Relaxed structures from a DFT study of the aqueous cleavage of the Si-O bond of SiF3-OHf(OH)3 (a cluster model of a silicate of Hf) by HF with H3O⁺; 3 further explicit waters, its parts already together

They can include metastable forms and fragments. Learned potentials proposed many of the starting structures.

The reactants' complex (4 F, 13 H, 1 Hf, 8 O and 1 Si atoms, charge +1, singlet), relaxed in B3LYP-D4 in a continuum of water:
27
pbc="F F F"
O 2.667 -0.811 -1.398
Hf 0.985 -0.297 -0.593
O 0.452 0.824 -2.445
O -0.21 -1.88 -1.143
O 1.183 -0.979 1.317
Si 1.047 -1.118 2.869
F 2.445 -1.378 3.591
F 0.12 -2.332 3.323
F 0.445 0.175 3.58
F -1.887 -2.816 0.259
O -1.657 2.37 -1.906
O 1.978 1.649 0.055
O -0.759 0.837 0.176
O -2.29 -0.588 1.749
H 3.519 -0.858 -1.844
H -0.306 1.47 -2.42
H -0.049 -2.403 -1.942
H -1.145 -2.423 -0.378
H -2.259 -1.454 1.282
H -1.563 3.336 -1.877
H -2.5 2.202 -2.357
H 1.583 2.158 0.783
H 2.94 1.667 0.19
H -1.41 0.354 0.776
H -1.255 1.434 -0.43
H 1.156 1.203 -2.995
H -3.227 -0.343 1.78

The products' complex (4 F, 13 H, 1 Hf, 8 O and 1 Si atoms, charge +1, singlet), relaxed in B3LYP-D4 in a continuum of water:
27
pbc="F F F"
O -0.271 0.87 3.325
Hf -0.681 0.823 1.396
O 1.179 -0.447 1.223
O 0.516 2.621 0.97
O -2.422 1.663 1.417
Si 0.599 -3.111 -1.592
F -0.456 -2.985 -0.251
F 1.236 -4.451 -0.924
F -0.691 -3.302 -2.566
F 1.645 -3.24 -2.9
O -0.529 0.607 -0.851
O 0.422 3.038 -1.651
O 1.162 -1.573 -1.224
O -1.627 -1.162 1.229
H 0.516 0.587 3.811
H 1.449 -1.007 1.968
H 0.47 3.383 1.571
H -3.342 1.941 1.381
H 0.007 -0.156 -1.169
H -0.221 1.406 -1.345
H 0.546 2.958 0.031
H 1.252 3.124 -2.148
H -0.177 3.706 -2.023
H 1.305 -0.968 0.388
H 1.889 -1.267 -1.79
H -2.582 -1.2 1.055
H -1.195 -1.859 0.672

An intermediate (4 F, 13 H, 1 Hf, 8 O and 1 Si atoms, charge +1, singlet), relaxed in B3LYP-D4 in a continuum of water:
27
pbc="F F F"
O -1.359 -0.267 1.794
Hf -0.183 -1.091 0.187
O 0.55 -1.719 -1.802
O -2.006 -2.364 -0.201
O 1.167 0.321 0.353
Si 1.979 1.726 0.232
F 2.282 1.528 -1.45
F 3.596 1.772 0.467
F 1.78 2.095 1.902
F 1.185 3.112 -0.121
O -0.59 1.772 3.129
O 0.629 -2.589 1.096
O -1.449 0.273 -1.129
O 0.375 0.584 -3.079
H -2.169 -0.665 2.149
H 0.546 -0.996 -2.493
H -2.215 -3.152 0.326
H -2.843 -2.01 -0.544
H 0.39 0.846 -4.011
H 0.304 1.944 2.753
H -0.445 1.579 4.069
H 0.997 -3.387 1.485
H -1.081 0.536 2.367
H -0.957 0.58 -1.935
H -1.821 1.061 -0.702
H 0.221 -2.536 -2.213
H 1.118 1.049 -2.63

An intermediate (4 F, 13 H, 1 Hf, 8 O and 1 Si atoms, charge +1, singlet), relaxed in B3LYP-D4 in a continuum of water:
27
pbc="F F F"
O 1.694 1.266 2.159
Hf 1.159 0.092 0.746
O 3.108 -0.917 0.774
O 1.704 1.188 -1.026
O -0.713 0.854 0.153
Si -1.764 1.068 -1.407
F -1.11 -0.411 -1.981
F -2.753 1.21 -2.753
F -2.342 2.505 -0.736
F -2.966 0.177 -0.569
O 0.791 -1.606 -0.686
O -2.287 -1.816 1.186
O -0.399 1.885 -2.167
O 0.064 -1.249 2.049
H 2.015 1.737 2.935
H 3.406 -1.601 0.151
H 2.401 0.876 -1.626
H -1.225 1.187 0.909
H 0.042 -1.355 -1.287
H 0.604 -2.496 -0.344
H 0.877 1.53 -1.59
H -2.312 -2.654 0.698
H -2.536 -1.125 0.531
H 3.874 -0.613 1.289
H -0.483 2.849 -2.14
H -0.876 -1.518 1.734
H 0.026 -1.061 3.001

An intermediate (4 F, 13 H, 1 Hf, 8 O and 1 Si atoms, charge +1, singlet), relaxed in B3LYP-D4 in a continuum of water:
27
pbc="F F F"
O -1.231 1.514 2.129
Hf -0.73 -0.503 1.219
O -1.579 -1.384 2.701
O 1.242 -0.304 2.212
O 0.366 0.76 -0.231
Si 1.841 0.774 -1.267
F 2.143 2.379 -0.924
F 0.848 1.183 -2.588
F 3.177 0.608 -2.252
F 2.737 0.244 0.092
O -0.11 -2.034 0.07
O -1.843 0.482 -2.54
O 1.471 -1.034 -1.65
O -2.415 -0.127 -0.096
H -1.245 1.608 3.096
H -1.956 -1.761 3.503
H 1.552 -1.027 2.784
H -1.986 -0.262 -3.146
H 2.258 -1.578 -1.814
H -0.073 -2.973 0.299
H 1.965 -0.097 1.568
H -0.181 1.53 -0.456
H -0.889 0.697 -2.614
H -0.837 2.329 1.773
H 0.862 -1.541 -0.998
H -2.215 0.113 -1.071
H -3.172 0.404 0.201

An intermediate (4 F, 13 H, 1 Hf, 8 O and 1 Si atoms, charge +1, singlet), relaxed in B3LYP-D4 in a continuum of water:
27
pbc="F F F"
O 1.986 -2.264 -1.184
Hf 1.603 -0.752 -0.047
O 0.367 -1.904 1.324
O 3.276 -0.715 0.989
O -0.473 -0.323 -1.035
Si -1.433 0.782 -1.901
F -1.561 0.708 -3.517
F -2.753 -0.23 -1.716
F -0.083 1.793 -2.057
F -2.22 1.983 -1.124
O 0.916 1.007 1.133
O -1.614 1.634 1.63
O -2.004 -1.088 1.88
O 2.267 0.775 -1.512
H 2.071 -3.014 -1.78
H -0.588 -1.603 1.549
H -1.973 -0.106 1.791
H -1.01 -1.102 -0.802
H 1.502 1.437 1.774
H -0.024 1.285 1.336
H 3.541 -0.103 1.691
H -2.037 2.052 0.859
H -1.808 2.209 2.388
H 0.365 -2.872 1.252
H -2.647 -1.385 1.217
H 1.521 1.308 -1.875
H 2.813 0.487 -2.263
